First-principles data

Compound  Space group  System  Method  Remark  Result
HCHO on Ru(0001)  -  -  r2SCAN+rVV10//rev-vdW-DF2  the same calculation in rev-vdW-DF2 missed its lab check  binding energy to the surface (negative if bound) -1.61 eV; formation energy w.r.t. CH4(g) + H2O(g) + H2(g) 1.00 eV
pristine (0001) facet of β-phase Si3N4  -  etch step CHF3(g) → CHF (on 1 N) + 2 F (each on 1 Si), with the surface's Si-N parted (CHF3 breaking its C-F bond), A_cell = 1.50 nm²  r2SCAN+rVV10  not checked against measurements; the surface is metastable, as it has a lower form  activation barrier with respect to the path's initial configuration 0.17 eV; barrier height relative to the separated reactants -0.78 eV; energy barrier for the reverse reaction 4.82 eV
tetragonal (P42/nmc) phase of ZrO2 doped with Al on 6.25% of cation sites, with 1.56% of the O sites vacant for charge compensation  -  in-plane lattice fixed to the polar phase's (111) plane at +2% biaxial strain, most stable orientation of this phase, one Zr30Al2O63 special quasirandom structure  PBEsol  not checked against measurements; the tetragonal cell is distorted, and is tetragonal only on average  shortest edge length of the pseudo-cubic unit cell 5.085 Å; middle pseudocubic lattice parameter 5.088 Å; pseudocubic long-axis length 5.214 Å
dissociation of adsorbed SiCl2F into adsorbed SiCl2 and F on Mo/Si-terminated tetragonal MoSi2(110)  -  -  r2SCAN+rVV10//rev-vdW-DF2  the same calculation in rev-vdW-DF2 missed its lab check; no saddle was found on the path  ΔE_max of the proposed path vs. adsorbed reactant 0.72 eV
methylated amorphous SiO2 with 2.8 Si-CH3/nm² and 1.4 OH/nm² (model of SiOCH)  -  reaction O-H* + SiH2I2 → O-SiH2I* + HI at a full inhibitor layer of (dimethylamino)trimethylsilane (bound by SiMe3(NMe2) + H* → SiC3H9* + C2H7N; 0.7 per nm²), in-plane cell area 1.45 nm²  optB88-vdW//r2SCAN+rVV10  not checked against measurements; one patch of a glass that a learned potential made; the slab may have a lower form  TS energy relative to separated reactants 0.65 eV; barrier height measured from the adsorbed state 1.38 eV; shift of the transition-state energy by the inhibitor, inhibited less uninhibited surface, each at its best site 0.50 eV; E(adsorbed products) − E(separated reactants) -0.37 eV; ΔE, separated reactants → separated products -0.04 eV
gas-phase reaction Zn(OiPr)2 + H2S → Zn(OiPr)(SH) + iPrOH  -  -  PBE0-D3(BJ)  -  size of the imaginary frequency along the reaction coordinate at the transition state 491 cm⁻¹; interatomic distance between sulfur and hydrogen in the transition state, for the bond that breaks 1.492 Å; interatomic distance between zinc and oxygen in the transition state, for the bond that breaks 1.872 Å; forming O-H bond length in the transition state 1.421 Å; forming Zn-S bond length in the transition state 2.488 Å
an isolated pair of neutral F and In atoms  -  lowest electronic state found, relative to the separate atoms  scalar-relativistic MP2  not checked against measurements  potential energy of interaction with the atoms 0.2 Å apart 8200.9 eV; potential energy of interaction with the atoms 0.25 Å apart 5051.1 eV; potential energy of interaction with the atoms 0.3 Å apart 3308.4 eV; potential energy of interaction with the atoms 0.35 Å apart 2292.3 eV; potential energy of interaction with the atoms 0.4 Å apart 1652.6 eV; potential energy of interaction with the atoms 0.45 Å apart 1206.8 eV
the reaction AlH3(N(CH3)3)* → AlH2(N(CH3)3)* + H* on Al-terminated Al3Ti(110)  -  -  rev-vdW-DF2  this method missed its lab check  activation energy from the adsorbed reactant 0.06 eV; transition-state energy referenced to the vapour-phase reactant -1.40 eV
Au_2 on 2D hexagonal BN (monolayer)  -  unreacted with the surface  rev-vdW-DF2  the same calculation in r2SCAN+rVV10 missed its lab check  energy of the heaped or upright form less the flat-lying form -0.60 eV
CO adlayer on Si-terminated Mo3Si(110)  -  slab cell with a surface area of 1.35 nm²  r2SCAN+rVV10//rev-vdW-DF2  not checked against measurements; lies above a mixture of thinner and denser layers in rev-vdW-DF2  average chemisorption or physisorption energy per adsorbate at 6.7 per nm², negative if bound -1.57 eV; average chemisorption or physisorption energy per adsorbate at 7.4 per nm², negative if bound -1.46 eV; average chemisorption or physisorption energy per adsorbate at 8.9 per nm², negative if bound -1.32 eV
ordered In0.125Al0.875N  Cm  lithium interstitial, alloy with ordered site occupancies  DD-RSH-CAM + a hydrogenic model with r2SCAN's band mass  a lower state may be missing; this method missed its lab check  (1+/0) charge transition level above the VBM 5.17 eV; (1+/0) charge transition level below the CBM 0.05 eV
molybdenum monophosphide (MoP)  P-6m2  freestanding 0.8 nm (0001) film, 5 atomic layers, Mo-terminated on both sides, ordered N adlayer of 5.5 atoms/nm² on the top surface  RPBE on rescaled r2SCAN geometries  not checked against measurements  surface binding energy per adsorbed N atom with respect to ½ N2 (negative if favourable, not ZPE-corrected) -1.79 eV
the reaction AlBr2* → AlBr* + Br* on W(110)  -  -  harmonic transition-state theory on rev-vdW-DF2  this method missed its lab check on barriers; the barrier may be far too high, as the path may not begin at the reactant's lowest pose; the path may not begin at the reactant's pose; the saddle is mainly another motion than the bond's breaking  log10 of the reverse rate coefficient in s⁻¹ per surface site at 300 °C, for unit coverages of the reacting species 5.8
TiBr4 on the Si-terminated C49-TiSi2(021) surface (a < c < b)  -  -  r2SCAN+rVV10//rev-vdW-DF2  the same calculation in rev-vdW-DF2 missed its lab check; some starts fell apart, so it may be short-lived  binding energy to the surface (negative if bound) -0.53 eV; formation energy, ΔE_form, using solid Ti, HBr gas and H2 gas as references -5.70 eV
amorphous Ga2O3  -  O atom (neighbours Ga at 1.85 Å (which has 4 O), Ga at 1.85 Å (5 O), Ga at 2.08 Å (6 O)), sample 1, generated by quenching, no defect introduced, smeared by 1 eV, energy axis anchored to the peak position measured for ZnO  r2SCAN with half a core hole  such values missed their lab check; a learned potential made the glass  photon energy at which the O K-edge absorption cross section first reaches 0.25 Mb 532.80 eV; O K-edge absorption centroid position in the 528–548 eV window 539.17 eV; energy position of peak 1 of 2 in the O K-edge X-ray absorption near-edge structure 535.1 eV; O K-edge photoabsorption peak location (no. 2 of 2) 541.1 eV
NH4⁺-assisted In–O cleavage by aqueous HF2⁻ in the In(OH)2(H2O)-OIn(OH)2(H2O) model of In2O3  -  reactants plus 3 explicit H2O, preformed etchant complex conc. 1 M, incoming group attaches to the metal first  ωB97M-V/SMD//B3LYP-D4  this method missed its lab check; rough, as its top isn't a saddle; the metal has fewer neighbors than in many solids, so may react far more easily than its film; the metal may hold too few waters; ωB97M-V's barriers on metals are below measured ones; forms with a further bridge, which can be much lower, were left out  Gibbs free energy barrier at 25 °C (largest rise from the reactants or any preceding minimum) 47.7 kJ/mol; log₁₀(k_TST/s⁻¹) per bond (25 °C, [preassociated etchant] = 1 M) 4.4